Task: estimate the RPBE against the same mixture result for Y3Cu4Si4 (Immm) (compare: mixture).
Answer: RPBE reaction energy for formation from the competing phases 3 meV per atom

Q: What does RPBE against the same mixture give for Ba2Pd2In (C2/c, No. 15) (compare: mixture)?
A: The RPBE reaction energy for formation from the competing phases is -7 meV per atom.

Q: What does RPBE against the same mixture give for Sr5La7Cu12O36 (C2, No. 5) (compare: mixture)?
A: The RPBE reaction energy for formation from the competing phases is 95 meV per atom.

Q: What does RPBE against the same mixture give for BeUO4 (Cmcm, No. 63) (compare: mixture)?
A: The RPBE reaction energy for formation from the competing phases is 27 meV per atom.

Q: What does RPBE against the same mixture give for K4PbF6 (R-3c, No. 167) (compare: mixture)?
A: The RPBE reaction energy for formation from the competing phases is 26 meV per atom.

Task: estimate the RPBE against the same mixture result for CaNi4Ga2 (P4_2/mnm, No. 136) (compare: mixture).
Answer: RPBE reaction energy for formation from the competing phases 48 meV per atom

Q: What does RPBE against the same mixture give for Zr3Sn2C2 (P-3m1) (compare: mixture)?
A: The RPBE reaction energy for formation from the competing phases is 43 meV per atom.

Task: estimate the RPBE against the same mixture result for YZr3N5 (Cm, No. 8) (compare: mixture).
Answer: RPBE reaction energy for formation from the competing phases 30 meV per atom